Simulation summary

Formula & Case & Functional & Remark & O 1s binding energy relative to the average for oxygen in the defect-free film [eV] \\
\hline
low-density non-crystalline InGaZnO4 (mass density 5.24 g/cm³) & O atom (neighbours Ga at 1.83 Å (which has 4 O), In at 1.99 Å (4 O), Zn at 2.04 Å (4 O); 2.85 Å from the defect) at an O vacancy (charge 0; the missing O was bonded to 2 In and 1 Zn; nearest metals In at 1.8 Å, Zn at 2.1 Å, In at 2.5 Å, Ga at 3.1 Å and Ga at 3.6 Å) & HSE06 ΔSCF on r2SCAN geometries & not checked against measurements; a learned potential made the glass & -0.13 \\